DFT results

Task: estimate the r²SCAN result for an interstitial N2 molecule in amorphous In-Ga-Zn oxide (In:Ga:Zn = 10:1:1) (charge 0, as an N2 molecule, with N bonded to Zn at 2.47 Å, and N bonded to In at 2.63 Å) (remark: a learned potential made the glass).
Answer: d(N–N) 1.093 Å, highest local vibrational mode frequency of the defect (harmonic, frozen host) 2393 cm-1 and average Bader effective charge of the N in question -0.04 e